DFT results

Ca3AlSb3 in Pnma
functional: r2SCAN meta-GGA
ΔEf: -1.02 eV atom⁻¹

ZnNi9O10 in P-1
functional: r2SCAN+U
ΔEf: -1.27 eV atom⁻¹

KSr2Si4O10F in P-1
functional: r2SCAN meta-GGA
ΔEf: -3.17 eV atom⁻¹

Cs2PbO2 in P-1
functional: r2SCAN meta-GGA
ΔEf: -1.38 eV atom⁻¹

ZrFe6Ge4 in R-3m
functional: r2SCAN meta-GGA
ΔEf: -0.22 eV atom⁻¹

Cd2Si2AsP3 in P-4
functional: r2SCAN+rVV10
ΔEf: -0.25 eV atom⁻¹

Ba2ZnAs2 in Ibam
functional: DFT (PBEsol)
ΔEf: -0.97 eV atom⁻¹

ZrTi2VC4 in Cmmm
functional: r2SCAN meta-GGA
ΔEf: -0.82 eV atom⁻¹

alpha-Zn3(PO4)2 in C2/c
functional: r2SCAN meta-GGA
ΔEf: -2.13 eV atom⁻¹
experiment: Zn3(PO4)2 (phase not stated): formation enthalpy = -2892 kJ/mol (298 K)

GeTe2 in P-3m1
functional: vdW-DF3-opt2
ΔEf: 0.01 eV atom⁻¹

Li2Mn2C12O12·2H2O in P21/c
functional: r2SCAN meta-GGA
ΔEf: -1.08 eV atom⁻¹

Sc4GaTe3 in P2/c
functional: r2SCAN meta-GGA
ΔEf: -1.17 eV atom⁻¹

Bi24NbSb7Te48 in P1
functional: r2SCAN+rVV10
ΔEf: -0.18 eV atom⁻¹

CsAsSe2 in P21/c
functional: r2SCAN meta-GGA
ΔEf: -0.76 eV atom⁻¹

Co3Ru in P-6m2
functional: r2SCAN meta-GGA
ΔEf: 0.15 eV atom⁻¹

HfNb3C4 in Cmmm
functional: r2SCAN meta-GGA
ΔEf: -0.76 eV atom⁻¹